At the DFT-PBEsol level, La10Co2InSn (I4/mmm, no. 139) (remark: doubtful: the cell and its end members may not have kept one structure) shows an energy of mixing from La5CoSn and La5CoIn in the P4/mmm structure of -0.962 meV/atom.